DFT results

AgAlY (C2/m)
functional: r²SCAN
volume: 22 Å³ per atom

ordered Hf₀.₅Ti₀.₅TaO₄ (P2/m)
functional: LDA
remark: doubtful: it includes the strain energy of another functional's geometry
formation energy: -3.4 eV per atom

ordered Sn₀.₅Si₂.₅N₄ (Pm)
functional: PBEsol
hole mass (harmonic mean over directions): 1.257 m_e
median energy of the optical transitions: 8.799 eV

C₅H₅NSe₃ (P1̄)
functional: PET-OMat-S+D3(BJ) (machine-learned potential)
formation energy: 0.2 eV per atom

Ca3YPt4 (I4/mmm), +0.75% uniaxial strain along [001]
functional: r²SCAN
lattice constant a: 4.898 Å
lattice constant c: 13.98 Å
density: 9.796 g/cm³
mean distance to the nearest neighbour: 2.983 Å
shortest distance from Ca to its first shell of neighbours: 2.968 Å
longest distance from Ca to its first shell of neighbours: 3.535 Å

C₁₂H₃₀I₄N₂ (C2/m), at 3 GPa
functional: PBEsol
remark: doubtful: the cell isn't fully relaxed
electron effective mass: 1.29 electron masses

Al₄CuNb₅ (P4/mmm), -0.8% biaxial strain in the (110) plane
functional: optPBE-vdW
density of states within about 0.2 eV of the Fermi level: 0.624 states/eV per atom
energy relative to the unstrained cell: 0.404 meV/atom
mean in-plane stress, positive in tension: -0.603 GPa

Tl3AsS3 (R3m), +0.8% biaxial strain in the (0001) plane
functional: SevenNet-0 (machine-learned potential)
remark: doubtful: it relaxed to a cell whose proportions differ from the given one's by over 8%
energy relative to the unstrained cell: 0.072 meV/atom
mean in-plane stress, positive in tension: 0.056 GPa

MgCdZn4O6 (P3)
functional: LMBJ
hole mass (harmonic mean over directions): 1.228 m_e

C₂SiZr (Pmc2₁)
functional: PET-MAD-S 1.6 (machine-learned potential)
bulk modulus: 163 GPa

Ni₅Ru₄ (I4/mmm), on the lattice of Fe4Ni5
functional: PBEsol
density of states within about 0.2 eV of the Fermi level: 1.336 states/eV per atom
shear modulus (Hill average): 174.4 GPa
Young's modulus (Hill average): 458.7 GPa
elastic constant C11: 635.5 GPa
elastic constant C12: 226.1 GPa
elastic constant C13: 350.0 GPa

F₆NaRhSr (P312), +2.4% biaxial strain in the (0001) plane
functional: TASK
computed smallest direct gap: 2.816 eV